According to rVV10, TiFe4Ir [F-43m] has a net moment of 1.19 μB/atom.

According to r²SCAN+rVV10, MnGeO2 [Cmc21] (+2% equibiaxial strain in (010)) has a net moment of 0.00 μB/atom.

According to AM05, Zr2Mn6B [Fm-3m] (parallel spin configuration) has a net moment of 1.21 μB/atom.

At the DFT (PBEsol) level, Sm2CrMoO8 [I-4m2] shows a net moment of 1.00 μB/atom.